MoSSe in P-6m2, #187
functional: PBE+D3(BJ)
lattice constant a: 3.210 Å
c-axis length: 12.40 Å
mass per unit volume: 6.211 g/cc
average distance from each atom to its closest neighbor: 2.464 Å
shortest center-to-vertex distance in the Mo coordination polyhedron: 2.413 Å
distance from Mo to its farthest first-shell neighbor: 2.515 Å